Computed values

[PBEsol] Nb2TiCN2 [P-3m1, #164], Pb substituting for Ti (Pb_Ti), 1 out of 4: density of states within about 0.4 eV of the Fermi level = 0.402 states/eV per atom
[SCAN] TaNbVN3 [P3m1], neutral V-on-Ta antisite, 24-atom cell: density of states within about 0.4 eV of the Fermi level = 0.124 states/eV per atom
[MS2] titanium tungsten molybdenum silicide Ti2WMoSi4 [Pmm2, #25], Zr substituting for Ti (Zr_Ti) (next to 6 Si, 2 Ti and 4 W), 1 out of 8: density of states within about 0.4 eV of the Fermi level = 0.414 states/eV per atom
[PBEsol] VHfTa2Ti4Si8 [Cmmm, #65]: density of states within about 0.4 eV of the Fermi level = 0.583 states/eV per atom, energy of mixing from Ti2TaVSi4 and Ti2TaHfSi4 in the Pmmm structure = 7.332 meV/atom
[revPBE] Cu: density of states within about 0.4 eV of the Fermi level = 0.319 states/eV per atom
[RPBE] rock-salt TiC [Fm-3m], W substituting for Ti, 1 in 16: density of states within about 0.4 eV of the Fermi level = 0.195 states/eV per atom
[PW91] Mo2WAl [Imm2]: density of states within about 0.4 eV of the Fermi level = 0.701 states/eV per atom
[rev-vdW-DF2] platinum nickel sulfide PtNiS2 [R3m, #160], neutral missing Pt atom (v_Pt), 28-atom host supercell: density of states within about 0.4 eV of the Fermi level = 0.603 states/eV per atom
[PBEsol] GeSi7 [R3, #146], C substituting for Ge (C_Ge), 1 out of 4: density of states within about 0.4 eV of the Fermi level = 0.160 states/eV per atom
[LDA] 3R-Ta2CS2 [R-3m]: density of states within about 0.4 eV of the Fermi level = 0.257 states/eV per atom
[r²SCAN] Ni4GeSi3 [Pm, #6]: density of states within about 0.4 eV of the Fermi level = 0.284 states/eV per atom
[vdW-DF-cx] TiTaAl6 intermetallic [P4/mmm, #123]: density of states within about 0.4 eV of the Fermi level = 0.310 states/eV per atom
[PBEsol] tantalum tungsten molybdenum phosphide TaWMo2P4 [Amm2, #38], neutral missing P atom (v_P) (next to 3 Mo, 2 Ta and 1 W), 24-atom host supercell: density of states within about 0.4 eV of the Fermi level = 0.533 states/eV per atom
[PBEsol] MnPd [P4/mmm]: density of states within about 0.4 eV of the Fermi level = 0.527 states/eV per atom, largest spin moment on one atom = 3.659 μB; vs expt.: MnPd (CuAuI type, P4/mmm): ordered moment 4.4 μB (for Mn, 298 K, neutron diffraction)
[PW91] titanium tungsten nitride TiWN [P3m1, #156], neutral missing Ti atom (v_Ti), 27-atom host supercell (remark: doubtful: the average over energy may be far from the value at the Fermi level itself, and can even change the other way): density of states within about 0.4 eV of the Fermi level = 0.401 states/eV per atom
[PBE] Ag [Fm-3m], Ba substituting for Ag, 3.7% Ba (remark: doubtful: the k-mesh, or the interpolation on it, may be too coarse): density of states within about 0.4 eV of the Fermi level = 0.296 states/eV per atom